DFT results

According to HSE06-D3(BJ)//r2SCAN+rVV10, the reaction O-H* + Si2Cl6 → O-Si(SiCl3)Cl2* + HCl (first ligand exchange; SiCl3 = trichlorosilyl) on Si(100)-(2×1), with one OH and one H on each dimer, and every OH on the same side of the row (1.18 nm² cell) (remark: r2SCAN+rVV10 missed its lab check on barriers; a higher saddle may lie on the way; a lower path may exist) has an E(TS) − E(adsorbed reactants) of 0.50 eV, a relative energy of the TS (separated reactants = 0) of -0.24 eV, a transition-state energy relative to the adsorbed products of 0.68 eV and an overall kinetic barrier (largest E_later − E_earlier over all pairs of states, counting desorption) of 0.50 eV.
At the rev-vdW-DF2 level, Re_3 cluster on monolayer MoTe₂ (lowest-energy geometry found, no chemical reaction with the support) (remark: the same calculation in r2SCAN+rVV10 missed its lab check; an atom lies within the surface; includes the cost of raising sunken adatoms to the surface; rests on an intact structure that is metastable against reacting with the surface; a cluster changed between flat and heaped in this method; the flat form isn't level) shows an E_b = [n E_adatom/slab − E_cluster/slab − (n − 1) E_slab]/n of -0.88 eV and an adatom detachment energy (one atom, final state an isolated adatom) of 0.52 eV.
At the r2SCAN ΔSCF on r2SCAN+rVV10 geometries level, a surface Zn atom (bonded to 4 O; 1.3 Å below the adsorbate-free surface's top heavy atom; Zn-O 1.96 to 2.02 Å; one of 2 alike) beside the adsorbed product of the step O-H* + O-GaMe2* → (O)2GaMe* + CH4 (earlier: GaMe3 binds at O-H and loses Me as CH4) on hydroxylated wurtzite ZnO(0001) (5.6 bridging OH/nm²) (adsorbate coverage of 0.92 per nm²) (remark: its lab check passed, but had no case like this; the slab has an unscreened polarization field; the slab's own field lowers the top's lines by roughly 0.2 eV against the substrate's; its calibration, in a metal, may not carry over; the product may have lower forms) shows a binding energy E_b of the zinc 2p3/2 level with respect to the vacuum level of the surface without adsorbates (calibrated to one measured line) of 1023.94 eV.
At the LC-ωPBE-D3(BJ)/SMD//B3LYP-D4 level, Si-O bond breaking by H₃PO₄(aq) in SiO₂ modeled as a SiF₃-OSi(OH)₃ cluster (explicit solvation +1 H₂O, etchant 1 mol·L⁻¹, associative alternative to the lowest path located) (remark: this method missed its lab check; rough, as a constrained structure stands in for a saddle) shows an effective activation Gibbs energy at 25 °C (maximum rise above the lowest preceding minimum, reactants included) of 52.4 kJ/mol.
At the DFT-r2SCAN level, the Mg-vacancy pair (Mg_Si–V_Si) in 4H-SiC (both defects at cubic (k) sites of the Si sublattice, net magnetic moment 1 μB at q = -1 and 2 μB at q = -2, not the lowest-energy form but a metastable one at q = -2) (remark: the same atoms are lower as another defect; may be a broken-symmetry spin state; the spin is unsure; the pair isn't bound at some charges; one vibration describes it poorly; such values missed their lab check) shows a dimensionless Huang–Rhys coupling constant S for the defect relaxing in charge state -1 from its charge -2 geometry of 4.9, an effective phonon frequency ħΩ for charge state -1 in the -1/-2 configuration coordinate diagram of 59 meV, a dimensionless Huang–Rhys coupling constant S for the defect relaxing in charge state -2 from its charge -1 geometry of 13, an effective phonon frequency ħΩ for charge state -2 in the -1/-2 configuration coordinate diagram of 39 meV, a full width at half maximum of the emission band at 0 K for electron capture at charge -1 of 0.27 eV and a full width at half maximum of the emission band at 0 K for hole capture at charge -2 of 0.25 eV.
According to TASK, (V_O + Cl) near the interface of amorphous SiO₂ with overlying monoclinic HfO₂(001) (within monoclinic HfO₂, 0.2 Å away from interface no. 1) (remark: one site in one model; the defect moves or rebonds away from this site; includes a wider rearrangement of the stack; its depth differs with its charge; the same calculation in HSE06 missed its lab check) has a CTL (+1/-1) relative to the m-HfO₂ VBM of 4.03 eV.
At the HISS level, the Sn-vacancy pair (Sn_Ga–V_As) in zinc blende GaAs (net spin moment: 0 μB for charge 0, 1 μB for charge -1) (remark: the same atoms are lower as another defect; such values missed their lab check) shows a vertical absorption energy for exciting an electron from the defect at charge -1 to the conduction band of 0.75 eV and a vertical emission energy for radiative hole capture at charge state -1 of 0.96 eV.
At the DD-RSH-CAM level, interstitial Ru in MgZn3Se4 (P-43m) (an ordered alloy) shows a nearest-neighbor Ru-Se distance (charge state +2) of 2.68 Å, a nearest-neighbor Ru-Zn distance (charge state +1) of 2.66 Å and a nearest-neighbor Ru-Zn distance (charge state 0) of 2.58 Å.
According to HSE06+D3(BJ)//r2SCAN+rVV10, a 6-atom Rh cluster on α-cristobalite SiO2(101) with 2.4 OSiMe3 and 2.4 OH per nm² (lowest form found, unreacted with the surface) (remark: the same calculation in r2SCAN+rVV10 missed its lab check; may include a change of the surface itself; an atom lies within the surface; includes a change of depth between the clusters; rests on an intact structure that is metastable against reacting with the surface) has a reaction energy for dissociation into adsorbed fragments of 4 and 2 atoms of 2.75 eV.
At the r2SCAN ΔSCF on r2SCAN+rVV10 geometries level, a surface Ge atom (bonded to 3 Ge, and to Zr of the adsorbate; 0.4 Å below the adsorbate-free surface's top heavy atom) beside the adsorbed product of the step ZrCp(NMe2)3 → Zr(C5H5)(NMe2)2* + NMe2* on adsorbate-free Ge(100) with buckled Ge-Ge dimers in a p(2×2) arrangement (adsorbate coverage of 0.78 per nm²) (remark: its lab check passed, but had no case like this; a 3p hole stands in for the 3d one; the product may have lower forms) shows a binding energy E_b of the germanium 3d5/2 level with respect to the vacuum level of the surface without adsorbates (calibrated to one measured line) of 33.52 eV, a Ge 3d5/2 binding energy shift relative to the substrate peak of -0.28 eV, an initial-state Ge 3d5/2 chemical shift referenced to the substrate signal of -0.28 eV and a relaxation contribution to the Ge 3d5/2 chemical shift with respect to the substrate peak of 0.00 eV.
According to PBEsol on r2SCAN+rVV10 geometries, a (110) superlattice of perovskite SrTiO3 and CaTiO3 (3 and 1 cation planes in turn, stress-free, space group Pnc2, pseudocubic axes a ≤ b) (remark: not checked against measurements) has a mean Z*_aa(Sr) of 2.52 e, a mean Born effective charge Z*_bb of Sr of 2.52 e, a site-averaged BEC of Sr along c of 2.58 e, a mean Z*_aa(Ca) of 2.53 e, a mean Born effective charge Z*_bb of Ca of 2.53 e and a site-averaged BEC of Ca along c of 2.56 e.
At the DFT-r2SCAN level, Sn solute at the CSL-matched Mo(110)‖Ti(0001) interface (solute on the most compressed Mo site, 1 solute per 1.05 nm², 15:14 surface-cell match, 0.4° rotation, Ti strained 1.4% and -0.6%) (remark: not checked against measurements; an idealized interface, with no sites tried inside the Ti; the partner has distorted; a lower, rearranged form isn't counted) shows an E_seg relative to a substitutional site in bulk Mo (negative if bound) of 0.20 eV.
At the r2SCAN+rVV10 level, a freestanding (1̄11)-oriented monoclinic Hf₀.₅Zr₀.₅O₂ (P21/c) thin film with a thickness of 6 cation layers (Hf and Zr in alternate planes, bare, doped with 1 Ce for Hf per 44 Å² cell, dopants in the second cation layer) (remark: not checked against measurements; the k-mesh can miss a band edge) shows an IP (surface near the dopants) of 6.78 eV, a far-side ionization potential (IP) of 6.84 eV, an EA (surface nearest the dopants) of 4.87 eV, an electron affinity (EA) at the face farther from the dopants of 4.93 eV and a calculated energy gap (counting any surface states) of 1.9 eV.
According to HSE06 on r2SCAN+rVV10 geometries, a single quintuple layer of Ga₂S₂Se in the α-In₂Se₃ type with S-Ga-S-Ga-Se atomic sheets from the bottom (top-tetrahedral reversed form strained to the lattice of the bottom-tetrahedral polar form) (remark: not checked against measurements) has an energy relative to the polar form of 31.00 meV per 5-atom cell and a ΔV (vacuum above minus vacuum below) of 1.769 V.
According to DFT-r2SCAN, an In atom (bonded to 6 O; to 5 O without the defect; 2.72 Å from the defect) at an O vacancy holding one H (charge +1; as H on metal; the missing O was bonded to 2 In and 2 Ga; nearest metals Ga at 1.8 Å, Ga at 2.6 Å, In at 2.7 Å, Ga at 3.5 Å and Ga at 3.5 Å) in a-In-Ga-O (cation ratio In:Ga = 2:1) (remark: not checked against measurements; a learned potential made the glass; includes a lasting rearrangement of the glass; without the cell's charged background, about 0.2 eV higher per unit of positive charge; with the core hole its sign may differ) has an initial-state chemical shift of the In 1s binding energy from its mean in the defect-free film of 0.45 eV and an initial-state indium 1s core-electron binding energy minus that of the same atom without the defect of -0.06 eV.
At the harmonic transition-state theory on optB88-vdW//rev-vdW-DF2 level, Si₂Cl₆* → SiCl₂SiCl₃* + Cl* on Si-terminated NbSi₂(101̄2) with 7.8 Cl nm⁻² preadsorbed (slab area 1.53 × 10⁻¹⁴ cm² per cell) (remark: the same calculation in rev-vdW-DF2 missed its lab check on clean surfaces' barriers; the surface itself rearranges; the layer rearranges into a lower form than its reference; counts from the reactant's rearranged layer; only an estimate, as no saddle converged; may be too fast, as any rise to the separated fragments isn't counted) shows a log10 of the rate constant of the forward reaction in s⁻¹ at 200 °C of -12.2, a log10 of the rate constant of the forward reaction in s⁻¹ at 300 °C of -8.0 and a log10 of the rate constant of the forward reaction in s⁻¹ at 400 °C of -5.1.